Simulation summary

Formula, Symmetry, Functional, Result
monoclinic SnGeSi10, No. 6, GGA-PBEsol, mean bond length at the Ge site for 4-fold coordination 2.404 angstrom; mean bond length at the Sn site for 4-fold coordination 2.526 angstrom
SnGeF4, C2221, GGA-PBEsol, mean bond length at the Ge site for 4-fold coordination 2.042 angstrom
monoclinic Li4SiGeO6, No. 8, GGA-PBEsol, mean bond length at the Ge site for 4-fold coordination 1.772 angstrom; mean bond length at the Si site for 4-fold coordination 1.653 angstrom
monoclinic ordered Sn0.5Si0.375Ge0.125, No. 8, GGA-PBE, mean bond length at the Ge site for 4-fold coordination 2.590 angstrom; mean bond length at the Si site for 4-fold coordination 2.566 angstrom
monoclinic SnGe2SiO8, No. 5, r²SCAN, mean bond length at the Ge site for 4-fold coordination 1.747 angstrom; mean bond length at the Sn site for 4-fold coordination 1.955 angstrom
YLuGe2O7, C2, r²SCAN, mean bond length at the Ge site for 4-fold coordination 1.754 angstrom
monoclinic GeSi2N4, No. 6, GGA-PBEsol, mean bond length at the Ge site for 4-fold coordination 1.825 angstrom
monoclinic SnGeSi4O12, No. 5, r²SCAN, mean bond length at the Ge site for 4-fold coordination 1.743 angstrom; mean bond length at the Sn site for 4-fold coordination 1.928 angstrom
monoclinic HfGeSi4N8, No. 6, GGA-PBE, mean bond length at the Ge site for 4-fold coordination 1.859 angstrom; mean bond length at the Hf site for 4-fold coordination 1.989 angstrom
monoclinic GeSi5, No. 12, LDA, mean bond length at the Ge site for 4-fold coordination 2.376 angstrom
monoclinic SnZn4Ge3O12, No. 8, GGA-PBE, mean bond length at the Ge site for 4-fold coordination 1.772 angstrom; mean bond length at the Sn site for 4-fold coordination 1.954 angstrom
monoclinic ordered Sn0.5Ge0.5O2, No. 3, r²SCAN, mean bond length at the Ge site for 4-fold coordination 1.749 angstrom